First-principles data

According to HSE06 ΔSCF on r²SCAN geometries, N on As's site next to Se on As's site in zinc-blende GaAs (F-43m) (charge +1, atom: N with 4 Ga at 2.03 to 2.09 Å, part of the defect) (remark: such values missed their lab check; one k-point can split like atoms by about 0.3 eV) has a N 1s binding energy minus that of nitrogen substituting for arsenic in charge state 0 of 0.29 eV.

According to PBEsol ΔSCF on r²SCAN+rVV10 geometries, an N atom (in C6H18N3Sn; bonded to 2 C and Sn, and to Si of the surface; N-C 1.48 to 1.49 Å, N-Sn 2.39 Å, N-surface Si 1.86 Å) of reacted Sn(NMe2)4 (split into C6H18N3Sn (on Ni and Si) and C2H6N (on Si)) on bare NiSi(010), in the setting Pnma, whose b is the shortest axis (coverage 0.44 per nm²) (remark: not checked against measurements; the thin slab distorts; the surface is metastable, as it has a lower form; other products may be lower) has a N 1s BE shift vs. N bonded to 2 C and Sn in Sn(NMe2)4(g) (WF of adsorbate-free surface added) of 0.37 eV.

At the PBEsol ΔSCF on r²SCAN+rVV10 geometries level, an N atom (in C10H31N5Ta; bonded to H, 2 C and Ta; donating an H bond to O) of reacted Ta(NMe2)5 (turned into C10H31N5Ta (with H from the slab, on O)) on amorphous Al₂O₃ bearing 7.2 OH groups per square nanometer (coverage = 0.45/nm2) (remark: not checked against measurements; one small patch, and a learned potential made the glass; the surface is metastable, as it has a lower form; other products may be lower) shows a shift of the N 1s binding energy relative to N bonded to 2 C and Ta in gaseous Ta(NMe2)5, mean over 5 alike atoms of 1.49 eV.

According to PBEsol ΔSCF on r²SCAN geometries, a pair made of Sc incorporated on the Al sublattice and a N self-interstitial in wurtzite AlN (charge -3, atom: N with 5 Al at 1.91 to 2.03 Å, 1 Sc at 2.12 Å and 3 N at 2.28 to 2.33 Å, part of the defect) (remark: such values missed their lab check) has a binding-energy shift of the N 1s photoemission peak from its position in the defect-free material of -3.64 eV.

According to HSE06 ΔSCF on r²SCAN+rVV10 geometries, an N atom (bonded to 2 C and Si, and to Ti of the surface) of intact adsorbed trimethyl(pyrrolidino)silane on hydroxylated anatase TiO2(001), with 4.7 terminal OH per nm² (coverage 0.78 per nm²) (remark: not checked against measurements; the real surface's full reconstruction is left out; at best metastable, as a reacted form is lower) has a core-level N 1s binding-energy shift (relative to N bonded to 2 C and Si in gaseous SiMe3(NC4H8)) of 0.64 eV.

According to HSE06 ΔSCF on r²SCAN+rVV10 geometries, an N atom (bonded to 2 C and Hf; one of 4 alike) of intact adsorbed Hf(NEtMe)4 on Si(100)-2×1 surface saturated with H–Si–Si–OH dimers, all oriented the same way within a row (coverage = 0.42/nm2) (remark: not checked against measurements; the surface is metastable, as it has a lower form; at best metastable, as a reacted form is lower) has a N 1s CLS (reference: N bound to 2 C and 1 Hf in gas-phase TEMAHf) of -0.44 eV.

At the PBEsol ΔSCF on r²SCAN geometries level, a pair made of C incorporated on the Si sublattice and Hf incorporated on the Si sublattice in beta-Si₃N₄ (charge -2, atom: N with 1 C at 1.31 Å, 1 Si at 1.74 Å and 1 Hf at 2.11 Å, 1.3 Å from the defect) (remark: such values missed their lab check) shows a N 1s binding energy shift with respect to the corresponding site in the pristine bulk of -0.49 eV and a N 1s core-level shift with respect to the site-averaged pristine bulk value of -0.78 eV.

According to HSE06 ΔSCF on r²SCAN+rVV10 geometries, an N atom (in C6H16HfN2O; bonded to 2 C and Hf; N-C 1.45 Å, N-Hf 2.05 Å) of the adsorbed product of the step O-Hf(NEtMe)3* + O → O-HfO(NEtMe)2* + NEtMe (earlier: Hf(NEtMe)4 binds at O-H and loses NEtMe as HNEtMe) on OH-terminated α-cristobalite SiO₂(101) bearing 4.9 single Si–OH groups per square nanometer (coverage = 0.61/nm2) (remark: not checked against measurements; the product may have lower forms) has a N 1s CLS (reference: N bound to 2 C and 1 Hf in gas-phase TEMAHf) of 0.69 eV.